Computed values

r2SCAN+rVV10//rev-vdW-DF2 predicts that SiH3Cl adsorbed on Si-terminated C54-TiSi2(111) precovered with 4.4 CH3CH(CH3)O per nm² (1.36 nm² cell) (remark: the same calculation in rev-vdW-DF2 missed its lab check on clean surfaces; the surface itself rearranges; the layer rearranges into a lower form than its reference; an adsorbed state may be short-lived; a pose with a barely broken bond is lower; the search may have missed a lower arrangement of the layer) has an adsorption energy penalty vs. the clean surface (positive = weaker binding) of 0.07 eV.

r2SCAN ΔSCF on r2SCAN+rVV10 geometries gives a Cl atom (bonded to Si; one of 3 alike) of intact adsorbed Si2Cl6 on a-HfO$_2$ (6.7 OH/nm²) (surface coverage 0.84 nm⁻²) (remark: not checked against measurements; one small patch, and a learned potential made the glass; at best metastable, as a reacted form is lower) a Cl 2p3/2 binding energy minus that of Cl bonded to Si in gaseous Si$_2$Cl$_6$ of -2.59 eV, an initial-state contribution to the Cl 2p3/2 core-level shift relative to Cl bonded to Si in gas-phase Si$_2$Cl$_6$ of -1.77 eV and a core-hole screening part of the Cl 2p3/2 CLS relative to Cl bonded to Si in an isolated Si$_2$Cl$_6$ molecule of -0.82 eV.

LAK on r2SCAN geometries gives a Ga atom (bonded to 6 O; to 5 O without the defect; 3.88 Å from the defect) at interstitial H (charge -1; as H on metal; nearest metals Ga at 1.6 Å, In at 2.1 Å, Ga at 3.0 Å, Ga at 3.0 Å and Ga at 3.3 Å) in amorphous In-Ga oxide (In:Ga = 1:5) (remark: such values missed their lab check; a learned potential made the glass; usually not the lowest form at this charge; the sign means little, as η is near 1) a ⁷¹Ga quadrupolar coupling constant C_Q of -4.3 MHz.

optB86b-vdW on r2SCAN geometries predicts that In at an interstitial site ($\mathrm{In_{i}}$) in TiN [Fm$\bar{3}$m, cubic] (remark: not checked against measurements; it pushes an atom of Ti off its site) has a solution energy of In relative to bulk In of 14.38 eV.

rev-vdW-DF2 gives subsurface interstitial O under the stepped Rh(211) surface (the most weakly bound atom of an adsorbed layer of 9.9 O atoms/nm² (7 per cell), with the others left on the surface, most stable site 2.15 to 4.3 Å deep) a maximum host displacement Δr$_{max}$ due to all O atoms in the cell of 0.39 angstrom and an elastic energy stored in the cell's host lattice by all its oxygen atoms of 2.88 eV.

ωB97M-V/C-PCM//B3LYP-D4 predicts that Si nitride Si-N scission by HF (SiF$_3$-N(SiH$_3$)$_2$ cluster, aqueous phase) (2 additional explicit H₂O, etchant at 1 mol L⁻¹, associative reaction path) (remark: this method missed its lab check; no saddle was found, so a constrained structure stands in for it) has a G(TS4) − G(separated reactants) for Si-N cleavage at 25 °C of 5.3 kJ/mol.

HSE06 on r2SCAN geometries gives a Zn atom (bonded to 4 O; 3.89 Å from the defect) at interstitial H (charge -1; as a hydroxyl; nearest metals In at 2.6 Å, In at 2.7 Å, In at 2.7 Å, In at 2.8 Å and In at 2.9 Å) in amorphous In-Ga-Zn oxide (In:Ga:Zn = 2:3:1) (remark: such values missed their lab check; a learned potential made the glass; it may ionize in a larger cell; metals trap two of the electrons, and in HSE06 such forms are almost never as stable as charge +1; includes a lasting rearrangement of the glass) an electric quadrupole interaction constant C_Q(⁶⁷Zn) of -20.2 MHz.

HSE06 predicts that a Mn substitutional on Hf ($\mathrm{Mn_{Hf}}$) in ZrHfO$_4$ [Cmmm, orthorhombic] (remark: this charge state isn't settled) has a nearest-neighbour Mn–O distance, charge state -2 of 2.14 angstrom and a Mn displacement from the ideal lattice site, charge state -2 of 0.00 angstrom.

r²SCAN gives a pair made of an O substitutional on P and a C substitutional on P ($\mathrm{O_{P}}$–$\mathrm{C_{P}}$) in zinc-blende InP [F$\bar{4}$3m, cubic] (q = 0) (remark: such values missed their lab check, which had only other elements; one k-point can split like atoms by about 0.3 eV) an initial-state P 2p core-level shift ΔE$_B$ with respect to the perfect crystal for the atom at 4.5 Å from the defect centre of 0.06 eV, a P 2p BE(defective) − BE(pristine), initial state only, 2-atom mean for the lower-valued of 2 kinds of site at 5.4 Å from the defect centre of 0.01 eV, an initial-state P 2p core-level shift (CLS, binding-energy scale) from pristine bulk for one atom in the shell 5.4 Å from the defect center, higher in value of the shell's 2 site classes of 0.09 eV, an initial-state In 3d core-level shift ΔE$_B$ with respect to the perfect crystal for the atom at 6.1 Å from the defect centre of -0.11 eV and an initial-state P 2p core-level shift ΔE$_B$ with respect to the perfect crystal for the atom at 6.1 Å from the defect centre of 0.03 eV.

optB86b-vdW gives HfSSe (Se-Hf-S from the top) on HfSe$_2$ in the AbC AbC stacking (anion positions in capital letters, lowest plane first, strained to remove the lattice mismatch) (remark: not checked against measurements; sensitive to the choice of valence shells) an interlayer distance between facing atomic planes of 2.996 angstrom.

HSE06 on r2SCAN+rVV10 geometries gives P42/nmc tetragonal ZrO$_2$ containing 9.38% gallium and 9.38% vanadium on the metal sites (zero stress, one Zr$_{26}$Ga$_3$V$_3$O$_{64}$ special quasirandom structure (SQS)) (remark: not checked against measurements; the tetragonal cell is distorted, and is tetragonal only on average) a theoretical energy gap (counting any defect levels) of 3.78 eV.

r²SCAN gives an O atom (neighbours In at 2.12 Å (which has 5 O), In at 2.12 Å (6 O), In at 2.18 Å (6 O), Zn at 2.32 Å (5 O)) in amorphous In-Zn oxide (In:Zn = 5:1) (defect-free, quenched sample 7) (remark: not checked against measurements; a learned potential made the glass) an initial-state O 1s core-level binding energy shift relative to the O average in the defect-free film of -0.24 eV.